{"formula": "LiAlV4O6", "sg": "P2/m", "xc": "r²SCAN+U", "formation energy from the elements [eV per atom]": -2.37}
{"formula": "RbCr2PS", "sg": "I4mm", "xc": "r2SCAN meta-GGA", "formation energy from the elements [eV per atom]": -0.70}
{"formula": "Mn2Fe2O5", "sg": "Cmcm", "xc": "r²SCAN+rVV10", "formation energy from the elements [eV per atom]": -1.82}
{"formula": "Ba4Nb2WO12", "sg": "R3m", "xc": "r2SCAN meta-GGA", "formation energy from the elements [eV per atom]": -3.10}